First-principles data

Within r2SCAN ΔSCF on r2SCAN+rVV10 geometries, a C atom (in a molecule with no bond to the surface; bonded to 2 C; one of 2 alike) of intact adsorbed 3-hexyne on α-cristobalite SiO2(101) with 2.4 OSiMe3 and 2.4 OH per nm² (coverage 0.61 per nm²) (remark: not checked against measurements; one of several forms of this termination; at best metastable, as a reacted form is lower) is found to have a core-level C 1s binding-energy shift (relative to C bonded to 2 C in gaseous hexyne) of -0.36 eV, an initial-state part of the C 1s shift (relative to C bonded to 2 C in gaseous hexyne) of 0.55 eV and a final-state (screening) part of the C 1s shift (relative to C bonded to 2 C in gaseous hexyne) of -0.91 eV.